the CsCl-type RuAl(110) / 7 atomic planes of N-terminated rock-salt TaN(111) / CsCl-type RuAl(110) junction, listed from the bottom up, matched at 8:12:8 surface cells, strained by up to 3%, each crystal's close-packed rows turned from the last one's by 7° then 7°
functional: r2SCAN meta-GGA
remark: an idealized interface; a layer is distorted or partly rebuilt
interplanar spacing across the interface between the lower RuAl and the TaN: 1.80 angstrom
nearest-neighbour Al–N spacing (minimum) between the underlying RuAl and the TaN: 2.02 angstrom
nearest-neighbour Al–Ta spacing (minimum) between the underlying RuAl and the TaN: 2.89 angstrom
nearest-neighbour Ru–N spacing (minimum) between the underlying RuAl and the TaN: 2.03 angstrom
nearest-neighbour Ru–Ta spacing (minimum) between the underlying RuAl and the TaN: 2.70 angstrom